Simulation summary

crystal, symmetry, case, functional, remark, result
silicon (Si), -, "S–Cl complex (S_Si–Cl_i), charge +1, Cs symmetry, local vibrational mode: the only one, mainly a stretch of Si-Cl", PBEsol at r2SCAN's lattice, -, "harmonic wavenumber (64-site cell, one k-point) 519 cm-1"
"hydroxylated monoclinic HfO2(-111), with 2.3 terminal OH and 2.3 bridging OH per nm²", -, "band of the umbrella of CH3 bonded to Si (2 modes per cell) at the reacting site after the step O-H* + SiMe2(NMe2)2 → O-SiMe2(NMe2)* + HNMe2, 1.3 nm² cell", rev-vdW-DF2, such values missed their lab check in r2SCAN+rVV10; the product may have lower forms, harmonic wavenumber (intensity-weighted mean) 1232 cm-1
α-cristobalite SiO2(101) surface with 4.9 single silanol groups per nm², -, "band of the bend of OH bonded to Si (the lower in wavenumber of 2 such; one mode per cell) at the reacting site before the step O-Hf(C5H5)(NMe2)2* → O-HfH(C5H5)(NMe2)* + MeN=CH2 (earlier: HfCp(NMe2)3 binds at O-H and loses NMe2 as HNMe2), cell area 1.6 nm²", rev-vdW-DF2, such values missed their lab check in r2SCAN+rVV10, harmonic wavenumber 1035 cm-1
Ge(110) covered with hydrogen except at the reacting site, -, "band of the bend of SiH bonded to two Cl and Ge (the higher in wavenumber of 2 such; one mode per cell) at the reacting site after the step SiH2Cl2(g) → SiHCl2* + H* (at two bonded surface atoms (bare Ge and bare Ge)), cell area 1.4 nm²", rev-vdW-DF2, the product may have lower forms, harmonic wavenumber 747 cm-1
beta-silicon nitride, -, "C–Hf complex (C_Si–Hf_Si), charge -3, C1 symmetry, local vibrational mode: the 2nd highest of 2 found about its light atoms", r2SCAN, "the defect has a further local mode, which wasn't calculated; may lie within the host's longitudinal optical band", harmonic wavenumber 1152 cm-1; harmonic wavenumber (¹³C in place of ¹²C at the defect's C) 1133 cm-1; harmonic wavenumber (¹⁵N in place of ¹⁴N at an N 1.43 Å from the defect's C) 1139 cm-1
HfSiO4, I41/amd, "Si on Hf's site next to interstitial H, charge +1, C1 symmetry, local vibrational mode: the 2nd highest of 3, a bend or wag of H across its bond to O", r2SCAN, -, harmonic wavenumber 1226 cm-1; harmonic wavenumber (¹⁸O in place of ¹⁶O at an O 1.00 Å from the defect's H) 1223 cm-1
4H-silicon carbide, P63mc, "Al–B complex (Al_Si–B_Si), 4H polytype, charge -1, Cs symmetry, local vibrational mode: the 3rd highest of 3, mostly of atoms other than the defect's B, in a phonon gap", r2SCAN, "its lab check passed, but had no case like this", harmonic wavenumber 702 cm-1; harmonic wavenumber (¹³C in place of ¹²C at a C 1.60 Å from the defect's B) 688 cm-1
gallium nitride (GaN), -, "Si–H complex (Si_Ga–H_i), charge 0, Cs symmetry, local vibrational mode: the highest of 11, mainly a stretch of Si-H", HSE06 at r2SCAN's lattice, -, harmonic wavenumber 1764 cm-1
m-zirconia, -, "N–Si complex (N_O–Si_Zr), charge +3, at a 3-fold site of O, C1 symmetry, local vibrational mode: the only one", PBEsol at r2SCAN's lattice, "its lab check passed, but had no case like this", harmonic wavenumber 997 cm-1
gaseous In(OH2), -, name: aquaindium, ωB97X-D3(BJ), -, harmonic wavenumber (mode 1 of 6 in ascending order) 154 cm-1; harmonic wavenumber (mode 2 of 6 in ascending order) 163 cm-1; harmonic wavenumber (mode 3 of 6 in ascending order) 203 cm-1; harmonic wavenumber (mode 4 of 6 in ascending order) 1611 cm-1; harmonic wavenumber (mode 5 of 6 in ascending order) 3840 cm-1; harmonic wavenumber (mode 6 of 6 in ascending order) 3949 cm-1
clean Ru(0001) surface, -, "band of the B-Cl stretch of Cl bonded to B and Ru (mixed with the Ru-B stretch of B bonded to two Cl and three Ru; one mode per cell) at the reacting site after the step BCl3 → BCl2* + Cl*, cell area 1.0 nm²", rev-vdW-DF2, such values missed their lab check in r2SCAN+rVV10; the product may have lower forms, harmonic wavenumber 585 cm-1
alpha-alumina, -, "La–H complex (La_Al–H_i), charge +1, C1 symmetry, local vibrational mode: the highest of 2, mainly a stretch of O-H", r2SCAN, "rough, as the stretch pulls hard on its neighbours", harmonic wavenumber 3368 cm-1; harmonic wavenumber (D in place of the defect's H) 2448 cm-1; harmonic wavenumber (¹⁸O in place of ¹⁶O at an O 0.98 Å from the defect's H) 3357 cm-1
clean Mo(110) surface, -, "band of the in-plane vibration of H bonded to three Mo (mixed with the up-and-down vibration of H bonded to three Mo; 4 modes per cell) at the reacting site after the step H2 → H* + H* (H2 dissociates at a bond to H), cell area 1.1 nm²", rev-vdW-DF2, such values missed their lab check in r2SCAN+rVV10; the product may have lower forms, harmonic wavenumber (intensity-weighted mean) 780 cm-1
AlN(0001) with 0.75 ML OH and 0.25 ML H2O on the top-layer Al atoms, -, "band of the scissor of OH2 bonded to Al (the lower in wavenumber of 2 such; 2 modes per cell), cell area 1.0 nm²", r2SCAN+rVV10, the slab has an unscreened polarization field; noisy force constants, harmonic wavenumber (intensity-weighted mean) 1548 cm-1; harmonic wavenumber with D in place of H 1127 cm-1
InGaZnO4, P2/m, "N on O's site next to a vacancy of In, Ga and Zn ordered in rows, charge +4, C1 symmetry, local vibrational mode: the 3rd highest of 5, mainly a stretch of O-N", HSE06 at r2SCAN's lattice, "its lab check passed, but had no case like this; the structure may be metastable in r2SCAN", harmonic wavenumber 1104 cm-1